Computed values

| Compound | Symmetry | Method | net magnetization [Bohr magnetons per atom] | lab value |
|---|---|---|---|---|
| Hf$_3$AlC$_2$ | P$\bar{3}$m1, no. 164 | r2SCAN | 0.00 | - |
| Mg$_{16}$Ge$_{10}$Si$_6$AsN$_{31}$ | P1, no. 1 | r2SCAN | 0.00 | - |
| Tl2Mg12Cd4InAlSe18 | Pm | SCAN | 0.00 | - |
| Pd2CuAg | P4/mmm | r²SCAN+rVV10 | 0.00 | - |
| CsThRu$_4$As$_4$ | P4/mmm, no. 123 | r2SCAN | 0.00 | - |
| MnTiTa13W13O77 | R3 | r²SCAN+rVV10 | 0.00 | - |
| TiFeSb | P63mc | r2SCAN | 0.00 | - |
| KTlAl2As4S10 | P1 | r2SCAN | 0.00 | - |
| Y$_3$Ni$_2$RhSb$_3$ | Pnma, no. 62 | r2SCAN | 0.00 | - |
| CsIr4Si4 | Cmmm | r2SCAN | 0.00 | - |
| ScHfN$_2$ | P4/mmm, no. 123 | r2SCAN | 0.00 | - |
| NiO2 | Pnnm | r²SCAN+rVV10 | 0.00 | - |
| Ba4W3O12 | R-3m | r2SCAN | 0.00 | - |
| 2H-WTe$_2$ | - | r²SCAN+rVV10 | 0.00 | - |
| Sr$_7$PtSn$_8$O$_{24}$ | P4mm, no. 99 | r2SCAN | 0.00 | - |
| NaLaCuH$_5$ | Ama2, no. 40 | r²SCAN+rVV10 | 0.00 | - |
| Ag4Zn4Sn3O12 | R3m | r2SCAN | 0.00 | - |
| ordered Cd$_{0.5}$Zn$_{0.5}$O | P3m1, no. 156 | r2SCAN | 0.00 | - |
| CeThO$_4$ | Cmmm, no. 65 | HSE06 | 0.00 | - |
| Na$_3$ScGe$_2$Se$_6$ | P312, no. 149 | r²SCAN+rVV10 | 0.00 | - |
| Fe2MnSi | P42/mmc | r2SCAN | 1.80 | Fe2MnSi (L2_1, Fm-3m): saturation moment per atom 0.583 μB |
| K2Sc12Ge3S12 | C2/m | r2SCAN | 0.00 | - |
| La$_2$IrTa$_3$O$_{12}$ | P$\bar{3}$1m, no. 162 | r²SCANh | 0.00 | - |
| LaSiCN | I2$_1$2$_1$2$_1$, no. 24 | HSE06 | 0.00 | - |